Simulation summary

Formula & Symmetry & Theory & Mean ε2 over 800–2500 nm (interband only, no Drude term) \\
\hline
Ag$_4$Sc$_3$Ca & P4/mmm, #123 & r2SCAN & 15 \\
Ga$_3$Zn$_3$Hf$_2$ & Pmmm, #47 & r2SCAN & 12 \\
Ir$_2$ErSi$_2$ & I4/mmm, #139 & r2SCAN & 22 \\
In$_2$Pd$_3$S$_2$ & R-3m, #166 & r2SCAN & 30 \\
Al$_3$RhCa$_3$Si$_2$ & P-62m, #189 & r2SCAN & 17 \\
Ga$_2$AuSc & Cmcm, #63 & r2SCAN & 27 \\
Cu$_4$Pt$_4$Pd & I4/mmm, #139 & r2SCAN & 53 \\
TiMo2Te6 & C2/m & r²SCAN+rVV10 & 13 \\
Au$_2$RhY & I-4m2, #119 & r2SCAN & 17 \\
Sn$_3$Mg$_6$Ba$_2$ & P-62m, #189 & r2SCAN & 16 \\
GaMnNbC & P-3m1, #164 & r2SCAN & 29 \\
Sc2MoC3 & Pbam & r2SCAN & 28 \\
SnRu$_4$Hf$_3$ & Pmmm, #47 & r2SCAN & 25 \\
Pd$_4$Y$_2$P$_3$ & I-4m2, #119 & r2SCAN & 24 \\
ZrY$_3$Sb$_5$ & P6$_3$/mcm, #193 & r²SCAN+rVV10 & 22 \\
Sn$_3$Ru$_2$La$_3$ & C2/m, #12 & r2SCAN & 35 \\
Sc3Ru2Cu & P4/mmm & r2SCAN & 28 \\
Ge$_{2}$Ru$_{2}$Tb & I4/mmm & r2SCAN & 21 \\
CuY$_6$Te$_5$ & C2/m, #12 & r²SCAN+rVV10 & 17 \\
In$_2$RhSc$_3$ & Cmmm, #65 & r2SCAN & 35 \\
Sn$_2$Mg$_4$Ba & P4$_2$/mnm, #136 & r2SCAN & 29 \\
Ga$_2$InRh$_3$ & P4/mmm, #123 & r2SCAN & 21 \\
VMn2CoIr2Ga2 & P-4m2 & r2SCAN & 28 \\
Ba4AlSb4 & P42/nmc & r²SCAN+rVV10 & 4.2 \\